Calculated properties

At the DFT (PBEsol) level, MoSiGe (P3₂12) (+1.5% equibiaxial strain in (0001), other strain components zero) shows an E_strain of 8.465 meV/atom and a mean in-plane normal stress in the tension-positive convention of 6.194 GPa.

According to r2SCAN+rVV10, LaYO4 (P1) (+1.5% biaxial strain in the (010) plane) has an E_strain of 3.724 meV/atom and a mean in-plane normal stress in the tension-positive convention of 2.796 GPa.

According to DFT-LDA, half-Heusler TiPtGe (F-43m) (ε_[001] = -1%, uniaxial) has an E_strain of 0.642 meV/atom and a uniaxial tensile stress (negative in compression) of -1.199 GPa.

At the GFN1-xTB (tight binding) level, zinc-blende beryllium selenide (F-43m) (biaxially strained by -1.5% in the (001) plane) shows an E_strain of 4.145 meV/atom and a mean in-plane normal stress in the tension-positive convention of -2.663 GPa.